Task: estimate the r2SCAN+D3(BJ) result for Pt6AlIn [Fm-3m].
Answer: density of states within about 0.4 eV of the Fermi energy 0.602 states/eV per atom

Q: What does GGA-PBEsol give for a Sn_Al center in AlCo₄Fe₃ [No. 123] (substituted fraction x = 1/4)?
A: The density of states within about 0.4 eV of the Fermi energy is 0.750 states/eV per atom, the spin polarization ratio near the Fermi energy is -50.35 %, the total magnetization of the cell is 56.49 Bohr magnetons and the highest spin magnetic moment among all atomic sites is 2.803 Bohr magnetons.

Task: estimate the HSE result for CuNi₂Fe₃ [No. 5].
Answer: density of states within about 0.4 eV of the Fermi energy 0.311 states/eV per atom, spin polarization ratio near the Fermi energy -33.28 % and highest spin magnetic moment among all atomic sites 3.273 Bohr magnetons

Task: estimate the r²SCAN result for Cu₄AgGd [No. 216].
Answer: density of states within about 0.4 eV of the Fermi energy 0.462 states/eV per atom, spin polarization ratio near the Fermi energy -7.80 % and highest spin magnetic moment among all atomic sites 7.137 Bohr magnetons

Q: What does r²SCAN give for a neutral Ca vacancy in CaPt3P [Pm] (30-atom cell)?
A: The density of states within about 0.4 eV of the Fermi energy is 0.394 states/eV per atom.

Task: estimate the HSE result for an In_Ge center (4-fold site) in Zn₄AgLa₂Ge₃ [No. 21] (substituted fraction x = 1/9).
Answer: density of states within about 0.4 eV of the Fermi energy 0.234 states/eV per atom

Q: What does HSE give for Ta substituting for Hf (next to 4 C and 2 N) in Hf2NbCN2 [I4mm] (1 in 10)?
A: The density of states within about 0.4 eV of the Fermi energy is 0.251 states/eV per atom.

Q: What does GGA-PBEsol give for Al₃GaLa [No. 107]?
A: The density of states within about 0.4 eV of the Fermi energy is 0.462 states/eV per atom.

Q: What does GGA-PBEsol give for a neutral Cuᵢ center in GaCu₂Hf₂ [No. 127] (supercell of 30 atoms)?
A: The density of states within about 0.4 eV of the Fermi energy is 0.613 states/eV per atom.

Q: What does GAM give for CoNa₂Se₂ [No. 72] (remark: not the ground state)?
A: The density of states within about 0.4 eV of the Fermi energy is 0.556 states/eV per atom, the spin polarization ratio near the Fermi energy is -82.96 % and the highest spin magnetic moment among all atomic sites is 2.161 Bohr magnetons.

Q: What does rVV10 give for Nb6VAl [Pm-3]?
A: The density of states within about 0.4 eV of the Fermi energy is 1.071 states/eV per atom.

Q: What does r2SCAN+SOC give for a neutral V_Pt center (next to 3 In and 3 Pt) in SnInPt₄Ba₂ [No. 164] (supercell of 32 atoms)?
A: The density of states within about 0.4 eV of the Fermi energy is 0.451 states/eV per atom.

Q: What does AM05 give for Nb₂TaHf₉O₃ [No. 164]?
A: The density of states within about 0.4 eV of the Fermi energy is 0.683 states/eV per atom.

Task: estimate the vdW-DF3-opt1 result for a Sb_P center in NiPt₅P [No. 123] (substituted fraction x = 1/4) (remark: not the ground state; doubtful).
Answer: density of states within about 0.4 eV of the Fermi energy 1.135 states/eV per atom

Task: estimate the GGA-PBEsol result for a Ta_Sc center in MoSc₂Si₂ [No. 127] (substituted fraction x = 1/12).
Answer: density of states within about 0.4 eV of the Fermi energy 0.582 states/eV per atom

Task: estimate the r²SCAN result for BiIn₂O₂ [No. 69].
Answer: density of states within about 0.4 eV of the Fermi energy 0.293 states/eV per atom

Task: estimate the r2SCAN+SOC result for a neutral V_N center (next to 3 Mo and 3 W) in MoW₄TaN₆ [No. 187] (supercell of 48 atoms).
Answer: density of states within about 0.4 eV of the Fermi energy 0.431 states/eV per atom

Q: What does HISS+SOC give for Al₃Pt₂ [No. 164]?
A: The density of states within about 0.4 eV of the Fermi energy is 0.150 states/eV per atom.

Task: estimate the HSE result for an In_Ag center (site 3 of 3) in Al₆Ag₆Ca [No. 12] (substituted fraction x = 1/12).
Answer: density of states within about 0.4 eV of the Fermi energy 0.251 states/eV per atom

Task: estimate the GGA-PBEsol result for a neutral Ga-on-Sn antisite in Ga6AlSn [P4/mmm] (32-atom cell).
Answer: density of states within about 0.4 eV of the Fermi energy 0.481 states/eV per atom

Task: estimate the mBEEF result for PtZr₆Ge₂ [No. 157].
Answer: density of states within about 0.4 eV of the Fermi energy 0.974 states/eV per atom

Task: estimate the HISS result for PtPdCo₃Fe₂ [No. 8].
Answer: density of states within about 0.4 eV of the Fermi energy 0.278 states/eV per atom, spin polarization ratio near the Fermi energy -19.15 %, highest spin magnetic moment among all atomic sites 3.436 Bohr magnetons and mixing energy relative to Fe₂Co₃Pt₂ and Fe₂Co₃Pd₂ in the C2/m structure -14.15 meV per atom

Q: What does DFT-LDA give for a Fe_V center in pyrochlore V₂Y₂O₇ (substituted fraction x = 1/8)?
A: The density of states within about 0.4 eV of the Fermi energy is 0.496 states/eV per atom, the spin polarization ratio near the Fermi energy is 53.07 %, the total magnetization of the cell is 9.232 Bohr magnetons and the highest spin magnetic moment among all atomic sites is 3.038 Bohr magnetons.

Task: estimate the HSE result for a neutral N interstitial in Hf6FeGe2 [P31m] (27-atom cell).
Answer: density of states within about 0.4 eV of the Fermi energy 0.533 states/eV per atom